| compound | symmetry | system | functional | remark | result | measured |
|---|---|---|---|---|---|---|
| In2GaAl2N5 | I-4m2 | - | PET-OMAD-S (machine-learned potential) | - | GH 77.56 GPa; Hill-averaged Young's modulus 201.1 GPa; c11 293.3 GPa; c12 66.61 GPa; c13 135.3 GPa; c33 221.3 GPa | - |
| Hf2ZrSSe5 | No. 8 | -2% (001) biaxial strain | MACE-MPA-0+D3(BJ) (machine-learned potential) | without LO-TO splitting | highest optical phonon frequency at Γ 301 cm^-1 | - |
| M'-LuTaO4 | P2/c | - | DFT-HSE06 | - | computed min. direct gap 6.077 eV | - |
| Co2VSi2 | I4/mmm | - | DFT-HSE06 | - | softest optical mode frequency at q = 0 (negative if unstable) 128.2 cm^-1 | - |
| KRbI2O6 | No. 6 | - | DFT-PBEsol | without LO-TO splitting | highest optical phonon frequency at Γ 763 cm^-1 | - |
| Sn2TaS3Te3 | P3m1 | - | rVV10 | - | incompressibility 35 GPa | - |
| Th2NAsO | P3m1 | +1.5% biaxial strain in the (0001) plane, other dimensions held | PBE0 | - | computed min. direct gap 2.426 eV | - |
| AlB2 | P6/mmm | - | DFT-PBEsol | doubtful | ρab (phonon-limited, 300 K) 3.796 uOhm cm; phonon-induced electrical resistivity in the c direction at 300 K 3.264 uOhm cm; λep 0.424 | - |
| RaSrMgMoO6 | No. 216 | - | MS0 | - | heat of formation -2.76 eV atom⁻¹ | - |
| cadmium zinc lead arsenide CdZnPb2As4 | No. 82 | - | PBEsol+D3(BJ) | - | N(E) within ~0.2 eV of EF 0.080 states/eV per atom | - |
| rubidium sodium cadmium telluride RbNaCdTe2 | No. 119 | - | DFT-PBEsol | - | average volume per atom 33.6 Å3/atom | - |
| SnBr2 (tin dibromide) | No. 12 | - | rVV10 | - | average volume per atom 32.1 Å3/atom | - |
| ThOHCl | No. 166 | - | rVV10 | doubtful: two programs disagree under rVV10 | CBM effective mass 3.69 m_0 | - |
| D0a TiCu3 | - | ε = -3% along [010], all other strain components zero | EAM (force field) | - | softest optical mode frequency at q = 0 (negative if unstable) 82.20 cm^-1 | - |
| barium gold arsenide Ba2AuAs | No. 225 | - | AFQMC | - | atomisation energy per atom 3.623 eV atom⁻¹ | - |
| Cs2RuClBr5 | No. 107 | - | DFT-PBEsol | - | softest optical mode frequency at q = 0 (negative if unstable) 39.44 cm^-1 | - |
| BaLaTeS | C2/m | - | optB86b-vdW | doubtful: it includes the strain energy of another functional's geometry | heat of formation -1.95 eV atom⁻¹ | - |
| SrSiO3 | Pm-3m | at 15 GPa | SG4 | - | static dielectric constant ε0 14.3 | SrSiO3 (C2/c) at ambient pressure: static permittivity 7 (approximate value) |
| SnGeSeTe | R3m | - | DFT (LDA) | - | heat of formation -0.25 eV atom⁻¹ | - |
| intermetallic Nb5Mo3 | No. 123 | under 6 GPa | DFT-HSE06 | - | computed VBM–CBM gap 0.00 eV | - |
| rubidium carbide RbC | No. 189 | in the CsC lattice | DFT-r2SCAN | - | static dielectric constant ε0 18.1 | - |
| zinc lead oxide ZnPbO3 | No. 148 | - | HISS | - | computed VBM–CBM gap 2.17 eV | - |
| molybdenum tungsten nitride Mo3WN2 | No. 25 | ε = +2% along [001], all other strain components zero | DFT-HSE06 | - | N(E) within ~0.2 eV of EF 0.290 states/eV per atom; energy relative to the unstrained structure 8.970 meV/atom; uniaxial stress (tension positive) 11.67 GPa | - |
| cadmium magnesium sulfide CdMg2S3 | No. 119 | - | PET-OMAD-S (machine-learned potential) | - | GH 17.16 GPa; Hill-averaged Young's modulus 46.82 GPa; c11 86.40 GPa; c12 36.33 GPa; c13 50.97 GPa; c33 67.98 GPa | - |